Crystal; Space group; System; Functional; Remark; Result
GaAs; No. 216; Ge on Ga's site at the As core of the perfect 60° dislocation, Burgers vector 1/2⟨110⟩, line along ⟨110⟩, glide plane (111), core structure: glide set, with a 5/7 ring and a single period, one defect per 16.0 Å of line; dielectric-dependent r2SCAN hybrid on r2SCAN geometries; "the same calculation in r2SCAN missed its lab check in Si; includes the potential of a charged line, which depends on the cell"; binding energy to the dislocation in charge state +1 (positive = attractive) 0.45 eV
Si; No. 227; Co_Si at the 60° perfect dislocation, Burgers vector 1/2⟨110⟩, line along ⟨110⟩, glide plane (111), core structure: glide set, with a 5/7 ring and its core atoms paired along the line, one defect per 15.4 Å of line; HSE06 on r2SCAN geometries; the same calculation in r2SCAN missed its lab check; "defect–dislocation binding energy at EF = EV + 0.23 eV, positive for attraction 1.91 eV; defect–dislocation binding energy at EF = EV + 0.73 eV, positive for attraction 1.69 eV"